formula, case, theory, remark, ⁶⁷Zn quadrupole coupling constant (C_Q) [MHz]
amorphous InGaZnO4 of low density (4.75 g/cm³), "Zn atom (bonded to 4 O at 1.89 to 2.15 Å), defect-free, quenched sample 1", HSE06 on r²SCAN geometries, such values missed their lab check; a learned potential made the glass, 30.0